First-principles data

When the point defect Ni_In in bixbyite indium sesquioxide (charge -1, spin 1, on the In site with 6 O at a mean 2.18 Å, about S6 symmetry, nucleus: In with 6 O at 2.15 to 2.23 Å, 3.3 Å from the atom with the most spin, mean of 6 alike) is calculated with HSE06 (remark: the isotropic part lacks core polarization), the isotropic ¹¹⁵In hyperfine coupling a is -10.9 MHz and the axial ¹¹⁵In hyperfine coupling b (A∥ = a + 2b) is -0.30 MHz.